Simulation summary

Ca2LaRuO6 (calcium lanthanum ruthenium oxide) [Pc, No. 7] was studied in DFT-r2SCAN, where its mass per unit volume equals 5.22 g/cm^3, its formation energy ΔEcp relative to the most competing phases equals -18 meV atom⁻¹ and its E_coh per atom equals 5.86 eV atom⁻¹.

Ca2CeO4 (calcium cerium oxide) [Pbam, No. 55] was studied in DFT-r2SCAN, where its mass per unit volume equals 4.66 g/cm^3, its formation energy ΔEcp relative to the most competing phases equals 39 meV atom⁻¹ and its E_coh per atom equals 6.18 eV atom⁻¹.

Pd5TlSb3 (palladium thallium antimonide) [Cmcm, No. 63] was studied in DFT-r2SCAN, where its mass per unit volume equals 9.55 g/cm^3, its formation energy ΔEcp relative to the most competing phases equals 53 meV atom⁻¹, its E_coh per atom equals 3.72 eV atom⁻¹ and its Fermi-level density of states equals 0.37 per eV per atom.

Pd3Ga [I4/mmm] was studied in DFT-r2SCAN, where its mass per unit volume equals 11.02 g/cm^3, its formation energy ΔEcp relative to the most competing phases equals 38 meV atom⁻¹, its E_coh per atom equals 4.25 eV atom⁻¹ and its Fermi-level density of states equals 0.36 per eV per atom.

Within r2SCAN+rVV10, MgMoB4 (magnesium molybdenum boride) [P6/mmm, No. 191] is found to have a mass per unit volume of 5.02 g/cm^3, a formation energy ΔEcp relative to the most competing phases of 33 meV atom⁻¹, an E_coh per atom of 5.83 eV atom⁻¹ and a Fermi-level density of states of 0.16 per eV per atom.

La5B2 (lanthanum boride) [C2/c, No. 15] (non-spin-polarized) was studied in DFT-r2SCAN, where its mass per unit volume equals 6.30 g/cm^3, its E_coh per atom equals 4.54 eV atom⁻¹ and its Fermi-level density of states equals 0.79 per eV per atom.

Within DFT-r2SCAN, CaCd4S5 (calcium cadmium sulfide) [P3m1, No. 156] is found to have a mass per unit volume of 4.08 g/cm^3, a formation energy ΔEcp relative to the most competing phases of 77 meV atom⁻¹ and an E_coh per atom of 3.18 eV atom⁻¹.

TmBiO3 [R3c] was studied in DFT-r2SCAN, where its mass per unit volume equals 9.25 g/cm^3 and its formation energy ΔEcp relative to the most competing phases equals 42 meV atom⁻¹.

Cu3GaTe4 (copper gallium telluride) [Pmn2_1, No. 31] was studied in r2SCAN+rVV10, where its mass per unit volume equals 6.25 g/cm^3, its formation energy ΔEcp relative to the most competing phases equals 18 meV atom⁻¹, its E_coh per atom equals 3.36 eV atom⁻¹ and its Fermi-level density of states equals 0.55 per eV per atom.

SrPd6HgBi4 intermetallic [P-1, No. 2] was studied in DFT-r2SCAN, where its mass per unit volume equals 11.07 g/cm^3, its formation energy ΔEcp relative to the most competing phases equals 49 meV atom⁻¹, its E_coh per atom equals 3.37 eV atom⁻¹ and its Fermi-level density of states equals 0.39 per eV per atom.

Within DFT-r2SCAN, BiScO4 (bismuth scandium oxide) [P2/c, No. 13] is found to have a mass per unit volume of 6.97 g/cm^3, a formation energy ΔEcp relative to the most competing phases of 23 meV atom⁻¹ and an E_coh per atom of 5.08 eV atom⁻¹.

Within DFT-r2SCAN, SrAg2GeSe4 [I-4] is found to have a mass per unit volume of 4.93 g/cm^3, a formation energy ΔEcp relative to the most competing phases of 113 meV atom⁻¹ and an E_coh per atom of 3.37 eV atom⁻¹.

Within r2SCAN+D4, Bi10Te3 (bismuth telluride) [R-3m, No. 166] is found to have a mass per unit volume of 8.84 g/cm^3, a formation energy ΔEcp relative to the most competing phases of 6 meV atom⁻¹ and a Fermi-level density of states of 0.06 per eV per atom.

green phase Gd-211 was studied in DFT-r2SCAN, where its mass per unit volume equals 7.77 g/cm^3, its formation energy ΔEcp relative to the most competing phases equals -13 meV atom⁻¹ and its E_coh per atom equals 6.04 eV atom⁻¹.

YNi47Cu16 intermetallic [I4/mmm, No. 139] was studied in DFT-r2SCAN, where its mass per unit volume equals 9.19 g/cm^3, its formation energy ΔEcp relative to the most competing phases equals 92 meV atom⁻¹, its E_coh per atom equals 4.39 eV atom⁻¹ and its Fermi-level density of states equals 0.79 per eV per atom.

In the lab, SrO2 (I4/mmm) shows a density of 4.78 g/cm³. Within DFT-r2SCAN, strontium dioxide (SrO2) [Immm, No. 71] is found to have a mass per unit volume of 4.36 g/cm^3, a formation energy ΔEcp relative to the most competing phases of 23 meV atom⁻¹ and an E_coh per atom of 4.57 eV atom⁻¹.

Hg13Cd2 intermetallic [R-3m, No. 166] was studied in DFT-r2SCAN, where its mass per unit volume equals 11.60 g/cm^3, its E_coh per atom equals 0.51 eV atom⁻¹ and its Fermi-level density of states equals 0.34 per eV per atom.

Within DFT-PBEsol, Ba4PtTi3O12 (barium platinum titanium oxide) [R-3m, No. 166] is found to have a mass per unit volume of 6.75 g/cm^3 and a formation energy ΔEcp relative to the most competing phases of 5 meV atom⁻¹.

Within r2SCAN+rVV10, LiCu3TiTe4 [P-43m] is found to have a mass per unit volume of 5.68 g/cm^3, a formation energy ΔEcp relative to the most competing phases of 16 meV atom⁻¹ and an E_coh per atom of 3.73 eV atom⁻¹.

Ce3GaN (cerium gallium nitride) [Pm-3m, No. 221] was studied in DFT-r2SCAN, where its mass per unit volume equals 7.21 g/cm^3, its formation energy ΔEcp relative to the most competing phases equals -2 meV atom⁻¹, its E_coh per atom equals 4.86 eV atom⁻¹ and its Fermi-level density of states equals 1.18 per eV per atom.

Ba2HfO4 (barium hafnium oxide) [I4/mmm, No. 139] was studied in DFT-r2SCAN, where its mass per unit volume equals 7.34 g/cm^3, its formation energy ΔEcp relative to the most competing phases equals -10 meV atom⁻¹ and its E_coh per atom equals 6.54 eV atom⁻¹.

MoCrB2 (molybdenum chromium boride) [I4_1md, No. 109] was studied in DFT-r2SCAN, where its mass per unit volume equals 7.48 g/cm^3, its formation energy ΔEcp relative to the most competing phases equals 29 meV atom⁻¹, its E_coh per atom equals 5.82 eV atom⁻¹ and its Fermi-level density of states equals 0.48 per eV per atom.

Within DFT-r2SCAN, Ti6C (titanium carbide) [P-31m, No. 162] is found to have a mass per unit volume of 4.49 g/cm^3, a formation energy ΔEcp relative to the most competing phases of 68 meV atom⁻¹, an E_coh per atom of 5.36 eV atom⁻¹ and a Fermi-level density of states of 0.57 per eV per atom.

Y2MgTe4 (yttrium magnesium telluride) [Imma, No. 74] was studied in r2SCAN+rVV10, where its mass per unit volume equals 5.30 g/cm^3, its formation energy ΔEcp relative to the most competing phases equals 46 meV atom⁻¹ and its E_coh per atom equals 4.37 eV atom⁻¹.

Within r2SCAN+rVV10, Ti2V2C3 (titanium vanadium carbide) [R-3m, No. 166] is found to have a mass per unit volume of 5.33 g/cm^3, a formation energy ΔEcp relative to the most competing phases of 12 meV atom⁻¹, an E_coh per atom of 6.94 eV atom⁻¹ and a Fermi-level density of states of 0.27 per eV per atom.

Within DFT-PBEsol, YbAu3 intermetallic [Pmmn, No. 59] is found to have a mass per unit volume of 16.81 g/cm^3, a formation energy ΔEcp relative to the most competing phases of -15 meV atom⁻¹ and a Fermi-level density of states of 0.86 per eV per atom.

orthorhombic barium indium oxide was studied in DFT-r2SCAN, where its mass per unit volume equals 6.33 g/cm^3, its formation energy ΔEcp relative to the most competing phases equals 1 meV atom⁻¹ and its E_coh per atom equals 4.88 eV atom⁻¹.

YPt3Ge (yttrium platinum germanide) [P4mm, No. 99] was studied in r2SCAN+rVV10, where its mass per unit volume equals 13.50 g/cm^3, its formation energy ΔEcp relative to the most competing phases equals 11 meV atom⁻¹, its E_coh per atom equals 6.32 eV atom⁻¹ and its Fermi-level density of states equals 0.42 per eV per atom.

CaZn2Ge2 (calcium zinc germanide) [I4/mmm, No. 139] was studied in DFT-r2SCAN, where its mass per unit volume equals 5.47 g/cm^3, its formation energy ΔEcp relative to the most competing phases equals 23 meV atom⁻¹, its E_coh per atom equals 2.93 eV atom⁻¹ and its Fermi-level density of states equals 0.21 per eV per atom.

Within r2SCAN+rVV10, CdAs4 (cadmium arsenide) [P2_1/c, No. 14] is found to have a mass per unit volume of 5.68 g/cm^3, a formation energy ΔEcp relative to the most competing phases of 4 meV atom⁻¹, an E_coh per atom of 2.79 eV atom⁻¹ and a Fermi-level density of states of 0.01 per eV per atom.

Within DFT-r2SCAN, Ti3Sn2O10 (titanium tin oxide) [P-42_1m, No. 113] is found to have a mass per unit volume of 5.40 g/cm^3, a formation energy ΔEcp relative to the most competing phases of 26 meV atom⁻¹ and an E_coh per atom of 5.98 eV atom⁻¹.

CrCoB3 (chromium cobalt boride) [Cmcm, No. 63] was studied in DFT-r2SCAN, where its mass per unit volume equals 6.21 g/cm^3, its formation energy ΔEcp relative to the most competing phases equals 6 meV atom⁻¹, its E_coh per atom equals 5.68 eV atom⁻¹ and its Fermi-level density of states equals 0.36 per eV per atom.